Simulation summary

AlCo2Ta [Fm-3m], point defect Ni_Al, 1 out of 8 by r2SCAN+rVV10 (remark: doubtful) => energy of substitution 2.04 eV